Calculated properties

[DFT (r2SCAN)] triclinic intermetallic IrRh₂Al₈ (P1): unit cell dimension a = 4.199 Å, lattice constant b = 5.019 Å, length of lattice vector c = 8.670 Å
[DFT (LDA)] orthorhombic zirconium gallium nitride (Zr₃GaN) (Cmcm), (110)-oriented surface, thickness t = 6.4 Å: work function Φ = 3.63 eV
[MACE-MPA-0 (machine-learned potential)] hexagonal palladium copper germanide (Pd₆Cu₂Ge) (P6̄2m): volume = 14.7 Å^3/atom
[DFT (LDA)] orthorhombic intermetallic Co₅Ag₃ (Cmmm): density of states N(E) averaged over approximately EF ± 0.4 eV = 1.221 states/eV per atom, spin polarization near the Fermi level = -74.78 %, maximum local spin moment = 1.689 μ_B, magnetocrystalline anisotropy K per atom (K > 0 for an easy axis) = 0.025 meV atom⁻¹, MCA energy density (+ easy axis, − easy plane) = 0.323 MJ/m³, local orbital moment on the most magnetic species = 0.111 μ_B
[DFT-PBEsol] (112̄0) hexagonal intermetallic BaNi₃ surface (P6₃/mmc), thickness t = 10.2 Å: work function Φ = 3.19 eV
[hybrid DFT (HSE06)] tetragonal intermetallic YZnGa₃ (I4mm) (remark: doubtful: it includes the strain energy of another functional's geometry): E_form = -0.45 eV atom⁻¹
[vdW-DF-cx] In3Se2S2 (Imma) (remark: doubtful: it includes the strain energy of another functional's geometry): E_form = -0.51 eV atom⁻¹
[hybrid DFT (HSE06)] trigonal intermetallic CaScPt₂Ga₂ (P3̄m1): density of states N(E) averaged over approximately EF ± 0.4 eV = 0.462 states/eV per atom